| formula | space group | case | functional | remark | mass-weighted displacement ΔQ between charge states -3 and -4 [amu^½ Å] | ΔR_max between charge states -3 and -4 [Å] |
|---|---|---|---|---|---|---|
| monoclinic HfO2 | P21/c | Rh on Hf's site, net spin 0 μB at charge -3 and 1 μB at charge -4, in a metastable form at charge -3 | r²SCAN | one charge is never the lowest (negative U) | 3.73 | 0.52 |